formula	symmetry	method	result
YPdZn	Pnma	DFT (r2SCAN)	450 nm reflectance 49 %; 550 nm reflectance 55 %; 633 nm reflectance 60 %; 650 nm reflectance 62 %
La3AsNS	P21/m	r2SCAN+rVV10	ε2 at 3 eV excluding the intraband (Drude) term 5.7; ε2 at 5 eV excluding the intraband (Drude) term 7.4
BiInCl6	C2	r2SCAN shifted to the HSE06 gap + SOC	RI (λ = 589 nm, ⊥ ab plane) 2.01; index of refraction for a-polarized light (589 nm) 2.08; refractive index along the b axis at 589 nm 2.09
Li2UBr6	P-31c	r2SCAN+rVV10	magnetic moment 0.2 μB per atom
rutile TaO2	P42/mnm	DFT (r2SCAN)	Re(ε) at 633 nm -1.5; optical dielectric constant (imaginary part, 633 nm) 1.4
Pb2(Se2)(SeH)2	P1	r2SCAN+rVV10 shifted to the HSE06 gap	refractive index at 589 nm in a direction 37° from the a axis 3.29; 589 nm refractive index for polarization 14° off the c-axis 3.50; n (λ = 589 nm, E at 35° to b) 4.18
Sr2Ag12Ga5	R-3m	DFT (r2SCAN)	ε2 at 0.5 eV excluding the intraband (Drude) term 110; ε2 at 0.75 eV excluding the intraband (Drude) term 106; ε2 at 1 eV excluding the intraband (Drude) term 65; ε2 at 1.25 eV excluding the intraband (Drude) term 38; ε2 at 1.5 eV excluding the intraband (Drude) term 26; ε2 at 2 eV excluding the intraband (Drude) term 13
Rb3CmF8	I4/mmm	DFT (r2SCAN)	absolute local spin moment on curium including SOC 4.75 Bohr magnetons; total ms (with SOC) 4.82 μB per formula unit